compound & space group & system & method & result \\
\hline
Li$_{2}$AgAl & F$\bar{4}$3m, no. 216 & - & r²SCAN & transport spin polarisation P$_{t}$ (negative for minority spin) 0.00 %; lowest intraband plasma frequency over all polarization directions 7.81 eV; free-carrier plasma frequency along the direction where it is highest 7.81 eV; resistivity–mean free path product 8.9 10⁻¹⁶ Ω m²; resistivity–mean free path product along the most favorable axis 8.9 10⁻¹⁶ Ω m²; highest ρλ among the transport axes 8.9 10⁻¹⁶ Ω m² \\
NiUO$_{4}$ & Imma, no. 74 & - & r2SCAN+U & shear modulus μ 63 GPa; tensile modulus 161 GPa \\
InSnTe2 & R-3m & - & the bands' velocities (r2SCAN, with PBEsol's spin-orbit correction) & unscreened plasma frequency ω$_{p}$ from the r²SCAN functional 4.60 eV \\
LaCdAl & C2/m, no. 12 & - & r²SCAN & total magnetic moment per atom 0.00 μB per atom \\
MgSnAsP & I2$_{1}$2$_{1}$2$_{1}$, no. 24 & - & Boltzmann equation in r2SCAN+rVV10 & proportion of κ$_{L}$ due to wave-like phonon tunnelling at 300 K (Boltzmann equation, r2SCAN) 0.64 %; r2SCAN+rVV10 anisotropy ratio (max/min) of the lattice thermal conductivity at 300 K 1.07; minimum over directions of the lattice thermal conductivity (LTC) at 300 K using r²SCAN with a dispersion correction 12.28 W m⁻¹ K⁻¹; mean fractional phonon linewidth ⟨Γ/ω⟩ at T = 300 K from vdW-corrected r²SCAN 0.8 %; BTE-calculated mean phonon thermal conductivity κ$_{ph}$ at 300 K using the r²SCAN functional 12.75 W m⁻¹ K⁻¹ \\
luzonite-type Ga$_{0.75}$Al$_{0.25}$As & - & - & r2SCAN+rVV10 & formation enthalpy -0.48 eV/atom \\
Zn$_{4}$BeS$_{5}$ & I$\bar{4}$, no. 82 & - & G₀W₀@r2SCAN & onset energy of fast electron-initiated impact ionization (G0W0) 8.3 eV; G0W0 onset of fast hole-initiated impact ionisation 12.4 eV; G0W0 electron lifetime at 15 eV above the CBM 0.66 fs; one-shot GW band gap adopted for the impact-ionization rate calculation 4.15 eV \\
CuPdS$_{2}$ & P2$_{1}$/c, no. 14 & - & r²SCAN & formation enthalpy -0.10 eV/atom \\
Ba$_{2}$HfTiO$_{6}$(310) surface & P4mm, no. 99 & - & r²SCAN & specific surface energy 1.35 J m-2 \\
LuCo$_{3}$Be$_{2}$(21$\bar{3}$0) surface & P6/mmm, no. 191 & - & r²SCAN & specific surface energy 2.37 J m-2 \\
Ag3Te2 & P-421m & - & r2SCAN+rVV10 & crystallographic density D$_{x}$ 7.55 g/cm³; energy relative to competing phases 37 meV per atom; atomisation energy per atom 2.94 eV/atom; density of states at the Fermi level 0.74 per eV per atom \\
HfNbPt$_{6}$ & P6$_{3}$/mmc, no. 194 & - & r²SCAN & transport spin polarisation P$_{t}$ (negative for minority spin) 0.00 %; lowest intraband plasma frequency over all polarization directions 1.88 eV; free-carrier plasma frequency along the direction where it is highest 2.82 eV; resistivity–mean free path product 25.5 10⁻¹⁶ Ω m²; resistivity–mean free path product along the most favorable axis 19.9 10⁻¹⁶ Ω m²; highest ρλ among the transport axes 58.0 10⁻¹⁶ Ω m² \\
MgCd2(PO4)2 & P-1 & - & r2SCAN+U & shear modulus μ 33 GPa; tensile modulus 87 GPa \\
stannite CuZn2GaSe4 & I-42m & - & HSE & BTE-calculated a-axis lattice thermal conductivity κ$_{L}$ at T = 300 K at the HSE06 level 8.12 W m⁻¹ K⁻¹; κ$_{ph}$,b (300 K, HSE06 BTE) 8.12 W m⁻¹ K⁻¹; c-axis κ$_{l}$ at T = 300 K obtained by solving the BTE at the HSE06 level 9.26 W m⁻¹ K⁻¹; phonon MFP at 50% of cumulative κ$_{L}$ at 300 K from the HSE06 Boltzmann transport equation 133.6 nm; average isotopically pure lattice thermal conductivity at 300 K (BTE, HSE06) 8.63 W m⁻¹ K⁻¹; fractional four-phonon scattering rate Γ$_{4}$/Γ$_{tot}$ of heat-carrying phonons at 300 K from the HSE06 Boltzmann transport equation (BTE) 12.9 % \\
Ti$_{2}$Ni$_{2}$In(212) surface & P4$_{2}$/mnm, no. 136 & nonmagnetic calculation & r²SCAN & work function Φ 4.19 eV \\
PbSnTeSe & R3m & - & Boltzmann equation in r2SCAN+rVV10 & mean relative spectral width of the phonon modes at 300 K from Boltzmann transport theory at the r²SCAN level 10.14 % \\
K$_{2}$LiVO$_{4}$ & C2/m, no. 12 & - & r²SCAN & ω$_{max}$(Γ) without LO-TO splitting 882 1/cm; scattering efficiency S of the strongest band at Raman shifts from 700 to 1400 cm⁻¹ 64.0 10⁻⁹ per cm and steradian; fraction of the full spectrum's integrated Raman intensity due to the strongest line from 700 to 1400 cm⁻¹ 21 %; combined scattering efficiency of all Raman peaks from 700 to 1400 cm⁻¹ (longitudinal optical phonons omitted) 137.7 10⁻⁹ per cm and steradian \\
ZrSnO$_{3}$ & R$\bar{3}$, no. 148 & - & derived from AMSET without the carriers' screening of phonons (r2SCAN's bands fitted to HSE06's, with spin-orbit coupling), and from the phonons' Boltzmann equation (r2SCAN+U+rVV10) & peak p-type ZT at 600 K with the lattice thermal conductivity scaled from 300 K 0.022 \\
AgPtAsS$_{2}$ & Cmc2$_{1}$, no. 36 & - & r2SCAN+rVV10 & crystallographic density D$_{x}$ 7.67 g/cm³; energy relative to competing phases -7 meV per atom; atomisation energy per atom 4.07 eV/atom \\
BaS(110) surface & Pm$\bar{3}$m, no. 221 & - & r²SCAN & specific surface energy 0.56 J m-2 \\
Mn2FeGe & F-43m & - & r²SCAN & formation enthalpy -0.05 eV/atom \\
tetragonal YOF & P4/nmm, no. 129 & - & r²SCAN & total magnetic moment per atom 0.00 μB per atom \\
Cs2PdBi2 & Cmcm & - & HSE & cell volume per atom 42.4 A^3/atom \\
SrPdTeO6 & P312 & - & perturbation theory (r2SCAN) & high-frequency dielectric constant ε$_{∞}$ used in the AMSET calculation 4.5 \\
Au2O(SeO3)2 & Pba2 & - & HSE06+D3 & theoretical direct band gap 3.09 eV; crystallographic density D$_{x}$ 6.98 g/cm³; energy relative to competing phases 37 meV per atom \\
TlThF$_{5}$ & P2$_{1}$/c, no. 14 & - & HSE & theoretical direct band gap 5.77 eV; theoretical E$_{g}$ (with SOC) 5.50 eV \\
AuAlS2 & R-3m & - & HSE & formation enthalpy -0.84 eV/atom \\
CuAsTe & Pnma, no. 62 & - & r²SCAN & formation enthalpy -0.07 eV/atom \\
La4Ge3 & I-43d & - & HSE & phonon MFP at 50% of cumulative κ$_{L}$ at 300 K from the HSE06 Boltzmann transport equation 13.5 nm; fractional four-phonon scattering rate Γ$_{4}$/Γ$_{tot}$ of heat-carrying phonons at 300 K from the HSE06 Boltzmann transport equation (BTE) 8.2 % \\
Mg3ZnTe4 & I-42m & - & G₀W₀@r2SCAN & theoretical G₀W₀ quasiparticle gap to which the spectrum is aligned 3.67 eV; theoretical E$_{g}$^G₀W₀ 3.67 eV \\
ScGeSi & Cmcm, no. 63 & - & r²SCAN & bulk elastic modulus 90 GPa \\
Ca$_{2}$PdCu & P2$_{1}$/m, no. 11 & - & G₀W₀@r2SCAN & hot-electron lifetime at 2 eV (G0W0) 5.1 fs; G0W0 electron inelastic mean free path at 2 eV 1.8 nm; G0W0 electron inelastic mean free path at 5 eV 0.3 nm; G0W0 hole lifetime at 2 eV 12.9 fs; hole IMFP at 2 eV (G0W0) 1.5 nm \\